Calculated properties

When the reaction [C2H6N]* + MoCl5 → Cl* + [C2H6N]MoCl4 at a full inhibitor layer of (dimethylamino)trimethylsilane (bound by SiMe3(NMe2) + F* → C2H6N* + SiC3H9F; 2.5 per nm²) on a-HfO2 with 6.7 F/nm² (supercell area of 1.19 nm²) is calculated with rev-vdW-DF2//r2SCAN+rVV10 (remark: not checked against measurements; one patch of a glass that a learned potential made; other bonds change too; the slab has a lower form), the reaction energy to the fully separated products, referenced to the separated reactants is -0.97 eV.
We ran transition-state theory on rev-vdW-DF2//r2SCAN+rVV10 on MoCl5 adsorbed on a full inhibitor layer of imidazole (bound by imidazole → C3H3N2* + ½ H2; 6.1 per nm²), less one molecule per cell, on bare W(110) (1.48 nm² cell) (remark: not checked against measurements; each molecule is taken to wait as the bound ion; the adsorbed precursor is ionized, so this holds only at about one per cell; the inhibitors move aside, over an unknown barrier; with estimated vibrations) and found that its Arrhenius parameter Ea of molecular desorption at 400 °C is 3.19 eV, its log10 k_des (k_des in s⁻¹) for desorption of the intact molecule at 250 °C is -13.9, its log10 k_des (k_des in s⁻¹) for desorption of the intact molecule at 400 °C is -7.1 and its log10 k_des (k_des in s⁻¹) for desorption of the intact molecule at 550 °C is -2.7.
We ran transition-state theory on r2SCAN+rVV10 on triisobutylaluminium adsorbed on a full inhibitor layer of aniline (bound by aniline → C6H6N* + ½ H2; 1.9 per nm²), less one molecule per cell, on bare Ru(0001) surface (supercell area of 1.57 nm²) (remark: not checked against measurements; with estimated vibrations) and found that its Arrhenius parameter Ea of molecular desorption at 250 °C is 2.51 eV, its log10 of the pre-exponential for desorption of the adsorbed molecule without reaction, in s⁻¹, at 250 °C is 19.5, its log10 k_des (k_des in s⁻¹) for desorption of the intact molecule at 150 °C is -10.4, its log10 k_des (k_des in s⁻¹) for desorption of the intact molecule at 250 °C is -4.7 and its log10 k_des (k_des in s⁻¹) for desorption of the intact molecule at 350 °C is -0.8.
We ran transition-state theory on optB88-vdW//r2SCAN+rVV10 on the reaction [C4H9S]* + Ru(cymene)(chd) → [C4H9S]Ru(cymene)* + chd (Ru(cymene)(chd) = (1,3-cyclohexadiene)(p-cymene)ruthenium) at a full inhibitor layer of butanethiol (bound by BuSH → C4H9S* + ½ H2; 5.6 per nm²) on TiN(100) (clean surface) (1.78 nm² slab cell, gas phase at 10 Pa) (remark: not checked against measurements; from a constrained structure, not a true saddle; its electronic state is in doubt; the reference layer relaxed to a lower form; with estimated vibrations) and found that its Arrhenius parameter Ea for the rate constant from the adsorbed state at 250 °C is 6.65 eV, its log10 of the first-order rate constant for reaction of the adsorbed species, in s⁻¹, at 250 °C is -51.4 and its log10 of the probability of reaction per gas-surface collision at 250 °C is -64.2.
When the reaction O-[C3H9Si]* + SiH(NMe2)3 → O-SiH(NMe2)2* + [C3H9Si]NMe2 (SiH(NMe2)3 = tris(dimethylamino)silane) at a full inhibitor layer of (dimethylamino)trimethylsilane (bound by SiMe3(NMe2) + H* → SiC3H9* + C2H7N; 0.7 per nm²) on methylated a-SiO2 slab modeling SiOCH, bearing 2.8 Si-CH3 groups and 1.4 OH groups per nm² (supercell area of 1.45 nm²) is calculated with optB88-vdW//r2SCAN+rVV10 (remark: not checked against measurements; from a constrained structure, not a true saddle; one patch of a glass that a learned potential made; the slab may have a lower form), the transition-state energy relative to the separated reactants is 0.97 eV and the barrier height measured from the adsorbed state is 2.00 eV.
When HfCl4 adsorbed on a full inhibitor layer of (dimethylamino)trimethylsilane (bound by SiMe3(NMe2) → SiC5H14N* + ½ H2; 2.0 per nm²) on bare Cu(100) surface (supercell area of 1.01 nm²) is calculated with transition-state theory on r2SCAN+rVV10 (remark: not checked against measurements; it binds more strongly between the inhibitors; rates may be too high at low temperature; with estimated vibrations), the log10 of the pre-exponential for desorption of the adsorbed molecule without reaction, in s⁻¹, at 250 °C is 16.6.